First-principles data

c-Si, iron interstitial, charge +1, spin 3/2, about C3v symmetry, nucleus: Si with 4 Si at 2.36 to 2.42 Å and 1 Fe at 2.70 Å, 2.7 Å from the atom with the most spin, mean of 3 alike
functional: HSE06
net spin on the atom (in its Voronoi cell): 0.012 electrons
net s spin on the atom (in its PAW sphere): 0.002 electrons
net p spin on the atom (in its PAW sphere): 0.006 electrons